IrAlF6 (R-3) by BLYP -> average volume per atom 12.6 Å3/atom
Pt2B (No. 123) by DFT (PBEsol) -> average volume per atom 12.8 Å3/atom
Cd2Hg4S3Se3 (No. 8), biaxially strained by -2.4% in the (100) plane by DFT (PBEsol) -> average volume per atom 26.6 Å3/atom
Mo3Ru3Ga2 (No. 160), biaxially strained by +1% in the (0001) plane by hybrid DFT (HSE06) -> average volume per atom 14.4 Å3/atom
CaCu4In2Sn (No. 166) by DFT (r2SCAN) -> average volume per atom 19.5 Å3/atom
Na3TeF (Pm-3m), +1% biaxial strain in the (001) plane by DFT (r2SCAN) -> average volume per atom 20.5 Å3/atom
BaAg2Bi4 (No. 65) by r²SCAN+D3(BJ) -> average volume per atom 30.0 Å3/atom
C6H6Al2F2O4 (P-1) by r²SCAN+D3(BJ) -> average volume per atom 10.2 Å3/atom